Calculated properties

SrLaN [P4/nmm] by optB88-vdW → ΔEf -1.02 eV per atom
C15 NpIr2 by PET-OMat-S (machine-learned potential) → ΔEf -0.47 eV per atom
C1 Si5 [#155] by GAM → ΔEf 0.33 eV per atom
Al1 K1 O4 Si1 [#82], -1.5% biaxial strain parallel to (001), zero out-of-plane strain by mBEEF → E_onset (α = 10 μm⁻¹) 7.498 eV, reflectance at 589 nm 4.111 %, index of refraction at 589 nm 1.509, k (589 nm) 0.000, index of refraction at 193 nm 1.675, k (193 nm) 0.003; vs lab value: unstrained Al1 K1 O4 Si1 (kaliophilite): refractive index 1.532 (at 589 nm)